When V_In-Sn_In in CuAu-I ordered InGaAs2 (P-4m2) (ordered phase of the alloy, minimum-energy defect configuration at each q) is calculated with HSE06 (remark: it may have changed its form; not checked against measurements), the strain-induced shift in formation energy under +2% in-plane biaxial strain on (001), q = -1, E_F = E_VBM is 267 meV.

When Y_Al-Ti_Al in wurtzite AlN (most favourable atomic arrangement for each defect charge) is calculated with HSE06 (remark: not checked against measurements), the relaxation volume in charge state +1 with the Fermi level at the valence band maximum is 14.9 Å^3, the relaxation volume for q = +1, E_F at the CBM is 21.9 Å^3, the slope of defect formation energy vs. (001) biaxial tensile strain, charge state +1, Fermi level at VBM is -276 meV/%, the rate of change of the formation energy with uniaxial-stress tensile strain along [100], q = +1, Fermi energy at the valence band edge, lowest value over orientations is -101 meV/% and the formation energy change per unit tensile strain under [100] uniaxial stress, highest value over orientations, q = +1, E_F at the valence band maximum is -92 meV/%.

We ran r2SCAN on HSE06 geometries on Sn_Ga-Fe_Ga in hexagonal GaN (charge 0, spin 2, about Cs symmetry, nucleus: Ga with 4 N at 1.91 to 1.96 Å, 3.13 Å from the atom with the most spin, mean of 2 alike) (remark: the isotropic part lacks core polarization; in a test radical the isotropic part was over 25% off the all-electron value) and found that its isotropic hyperfine parameter a(⁶⁹Ga) is 12.2 MHz and its Ga-69 dipolar hyperfine constant A_dip (A∥ = A_iso + 2A_dip) is 0.75 MHz.

We ran LDA on PBEsol geometries on antisite disorder in CoSi (P213) (long-range order parameter 0.90, where 1 is ordered and 0 random, begun with parallel moments) and found that its density of states at the Fermi level is 0.40 states/(eV atom) and its energy per atom relative to the perfect crystal is 0.126 eV atom⁻¹.